Calculated properties

Within r2SCAN, the Mn-decorated Σ3(112)/[1-10] STGB in fcc-Ir (Ir-site substitution, solute areal density 1.38 nm⁻²) is found to have a min. Mn-Ir interatomic distance, d_min of 2.67 Å, a manganese solute charge by Bader partitioning of 1.01 e, a solute-induced expansion normal to the boundary (relative to the clean boundary) of -0.01 Å and a μ(Mn solute) of 3.45 μB.